Simulation summary

GaSb3Se4Te2 (Cm, #8), two-dimensional (2D) nanosheet, 2-layer stack by r2SCAN+D3(BJ) → cleavage energy E_cl 0.33 J/m²
InO7Si2Y (C2, #5) by SCAN → electron effective mass m* 0.47 m₀